Computed values

transition-state theory on r²SCAN+rVV10 (no better than guessing on published processes) run on bare Ru(0001) versus β-Si3N4(0001) with 6.0 Si-H and 6.0 NH per nm², initial uptake of tricarbonyl(trimethylenemethane)ruthenium with no inhibitor, at 10 Pa precursor (remark: this method missed its lab check on sticking probabilities; first steps on ideal surfaces, not a film's selectivity; this approach missed its lab check on selectivity; uptake on H-terminated Si3N4 is rough; uptake on Ru(0001) may be too high) finished: log₁₀ of the Ru(0001)-to-H-terminated Si3N4 uptake rate ratio at 150 °C = 20.3, log₁₀ of the Ru(0001)-to-H-terminated Si3N4 uptake rate ratio at 250 °C = 17.5, log₁₀ of the Ru(0001)-to-H-terminated Si3N4 uptake rate ratio at 350 °C = 15.6